Simulation summary

r²SCAN+rVV10 run on rhombohedral F6SnTi (space group No. 148) finished: E_form = -3.19 eV per atom
r²SCAN+rVV10 with independent particles and HSE06's gap run on trigonal Br6HfIn2 (space group No. 147) finished: ion-clamped dielectric constant within the independent-particle approximation (IPA) = 4.80, Vd = 13.0, polarization-dependent absorption edge shift = 0.00 eV, maximum theoretical power conversion efficiency (PCE) of a solar absorber layer 500 nm thick = 1.2 %, absorption coefficient at 589 nm = 0.00 per μm
r2SCAN run on LiAlB4 (space group P6/mmm) finished: mass density = 2.47 g/cc, decomposition energy ΔEd (compound minus competing phases) = 66 meV atom⁻¹, cohesive energy (E_coh) = 5.13 eV per atom, total density of states (TDOS) at EF = 0.19 per eV per atom
r2SCAN run on NaPd3Sn2 (space group P6mm) finished: mean atomic volume = 20.4 Å³/atom
r²SCAN, of the electrons alone, at long wavelengths run on Cd2P2Se6 (space group R-3) finished: optical birefringence = 0.520, refractive index = 2.638
isotropic Eliashberg theory in PBEsol run on cubic AlRu2Si (space group No. 225) finished: superconducting transition temperature from isotropic Eliashberg theory = 0.0 K
r2SCAN run on hexagonal AsRbSn (space group No. 186) finished: calculated bandgap energy = 0.56 eV
r²SCAN+rVV10 run on orthorhombic BaNiSi (space group No. 62) finished: bandwidth of hyperbolic dispersion = 0.00 eV, chroma = 7, CIE L* = 72, CIE a* = -1, colour coordinate b* = 7, minimum plasma frequency over polarization directions = 1.41 eV